First-principles data

HSE06 run on Rb5CuBi2 [R-3m] finished: shear modulus (Hill average) = 4.34 GPa, Young's modulus (Hill average) = 11.78 GPa, elastic constant C11 = 25.91 GPa, elastic constant C12 = 11.33 GPa, elastic constant C13 = 3.75 GPa, elastic constant C33 = 34.62 GPa
HSE06 run on magnesium aluminium oxide spinel finished: shear modulus (Hill average) = 107.1 GPa, Young's modulus (Hill average) = 273.4 GPa, elastic constant C11 = 286.5 GPa, elastic constant C12 = 162.0 GPa, elastic constant C44 = 154.0 GPa, Poisson's ratio (Hill average) = 0.276; vs measured: shear modulus = 108.5 GPa (spinel, 298 K), Young's modulus = 280 GPa (ceramic, 298 K, extrapolated to zero porosity), C11 = 279 GPa (cubic, single crystal), C12 = 154.91 GPa (spinel, single crystal, 298 K, adiabatic, synthetic crystal, ultrasonic pulse-superposition), C44 = 157.58 GPa (spinel, single crystal, 298 K), Poisson's ratio = 0.26 (spinel, ceramic, Raytran spinel)
SevenNet-0 (machine-learned potential) run on AlAg6 [No. 148] finished: shear modulus (Hill average) = 15.32 GPa, Young's modulus (Hill average) = 43.55 GPa, elastic constant C11 = 114.0 GPa, elastic constant C12 = 80.53 GPa, elastic constant C13 = 78.63 GPa, elastic constant C33 = 122.3 GPa
PET-MAD-S 1.6 (machine-learned potential) run on TaHf3SiC [No. 39] finished: shear modulus (Hill average) = 104.4 GPa, Young's modulus (Hill average) = 257.3 GPa, highest zone-centre vibration of the computed cell = 448.9 cm⁻¹, Poisson's ratio (Hill average) = 0.233, longitudinal speed of sound in a polycrystal = 4.782 km/s, transverse speed of sound in a polycrystal = 2.823 km/s
PET-OMat-S (machine-learned potential) run on Cs2As2P [No. 69] finished: shear modulus (Hill average) = 6.82 GPa, Young's modulus (Hill average) = 17.36 GPa, highest zone-centre vibration of the computed cell = 376.2 cm⁻¹, Poisson's ratio (Hill average) = 0.272, longitudinal speed of sound in a polycrystal = 2.455 km/s, transverse speed of sound in a polycrystal = 1.374 km/s
PET-OMat-S (machine-learned potential) run on GaIn3Pd8Sr4 [No. 42] finished: shear modulus (Hill average) = 19.64 GPa, Young's modulus (Hill average) = 51.37 GPa, highest zone-centre vibration of the computed cell = 201.7 cm⁻¹, energy of mixing from SrPd2In and SrPd2Ga in the Pmmn structure = 2.615 meV/atom, Poisson's ratio (Hill average) = 0.308, longitudinal speed of sound in a polycrystal = 3.187 km/s
PET-OMat-S (machine-learned potential) run on Mo2WNb3 [No. 8] finished: shear modulus (Hill average) = 67.10 GPa, Young's modulus (Hill average) = 182.5 GPa, Poisson's ratio (Hill average) = 0.360, longitudinal speed of sound in a polycrystal = 5.360 km/s, transverse speed of sound in a polycrystal = 2.510 km/s, elastic Debye temperature = 327.1 K
WC run on In4Ag [No. 139] finished: shear modulus (Hill average) = 5.33 GPa, Young's modulus (Hill average) = 15.45 GPa, elastic constant C11 = 61.22 GPa, elastic constant C12 = 43.66 GPa, elastic constant C13 = 46.07 GPa, elastic constant C33 = 55.27 GPa
r2SCAN run on Cs2NiCl5 [I4mm] finished: shear modulus (Hill average) = 6.21 GPa, Young's modulus (Hill average) = 15.96 GPa, elastic constant C11 = 18.52 GPa, elastic constant C12 = 7.23 GPa, elastic constant C13 = 10.03 GPa, elastic constant C33 = 20.04 GPa
HSE06+D3 run on H4NBr phase III finished: shear modulus (Hill average) = 9.51 GPa, Young's modulus (Hill average) = 23.55 GPa, elastic constant C11 = 29.59 GPa, elastic constant C12 = 14.80 GPa, elastic constant C13 = 6.00 GPa, elastic constant C33 = 24.85 GPa
PET-OMat-S (machine-learned potential) run on Al2Ag3Au3 [No. 189] finished: shear modulus (Hill average) = 30.62 GPa, Young's modulus (Hill average) = 83.97 GPa, elastic constant C11 = 144.9 GPa, elastic constant C12 = 83.77 GPa, elastic constant C13 = 94.03 GPa, elastic constant C33 = 143.5 GPa
PET-OMat-S+D3(BJ) (machine-learned potential) run on Zn3YN3 [No. 194] finished: shear modulus (Hill average) = 83.15 GPa, Young's modulus (Hill average) = 210.7 GPa, elastic constant C11 = 281.7 GPa, elastic constant C12 = 106.6 GPa, elastic constant C13 = 75.87 GPa, elastic constant C33 = 276.5 GPa
PET-OMAD-S (machine-learned potential) run on AlGa2Zr6 [No. 189] finished: shear modulus (Hill average) = 32.84 GPa, Young's modulus (Hill average) = 88.60 GPa, elastic constant C11 = 143.6 GPa, elastic constant C12 = 75.76 GPa, elastic constant C13 = 85.30 GPa, elastic constant C33 = 107.7 GPa
MACE-MPA-0 (machine-learned potential) run on AgCuAs2O4 [No. 1] finished: shear modulus (Hill average) = 13.99 GPa, Young's modulus (Hill average) = 36.05 GPa, highest zone-centre vibration of the computed cell = 700.7 cm⁻¹, energy of mixing from CuAsO2 and AgAsO2 in the C2 structure = 31.25 meV/atom, Poisson's ratio (Hill average) = 0.288, longitudinal speed of sound in a polycrystal = 3.156 km/s
PET-MAD-S 1.6 (machine-learned potential) run on Au5Ag2 [C2/c] finished: shear modulus (Hill average) = 26.39 GPa, Young's modulus (Hill average) = 73.42 GPa, Poisson's ratio (Hill average) = 0.391, longitudinal speed of sound in a polycrystal = 3.032 km/s, transverse speed of sound in a polycrystal = 1.283 km/s, elastic Debye temperature = 165.5 K
rigid-ion Morse (force field) run on AlCrMgO4 spinel [No. 74] finished: shear modulus (Hill average) = 61.60 GPa, Young's modulus (Hill average) = 168.0 GPa, highest zone-centre vibration of the computed cell = 884.6 cm⁻¹, Poisson's ratio (Hill average) = 0.364, longitudinal speed of sound in a polycrystal = 8.419 km/s, transverse speed of sound in a polycrystal = 3.897 km/s